Task: estimate the r2SCAN result for rhombohedral CaYSe2 in R-3m.
Answer: formation energy per atom -2.15 eV/atom

Q: What does r2SCAN+rVV10 give for cubic Si(CN2)2 in Pn-3m?
A: The formation energy per atom is -0.21 eV/atom.

Task: estimate the PBE result for tetragonal CaPd2Ga2 in I4/mmm.
Answer: formation energy per atom -0.71 eV/atom

Q: What does r2SCAN give for trigonal Tl3(BH4)Br2 in P3m1?
A: The formation energy per atom is -0.43 eV/atom.